PET-OMAD-S (machine-learned potential) gives Hf2HgC in #63 (remark: without LO-TO splitting) a highest-frequency Γ mode without LO–TO splitting of 602 cm^-1.

r2SCAN meta-GGA predicts that VCo6Ge6 in #191 has a density of states N(E) averaged over approximately E_F ± 0.4 eV of 0.664 states/eV per atom, a spin polarization near E_F of -41.78 % and a highest spin moment of any atom of 2.176 μB.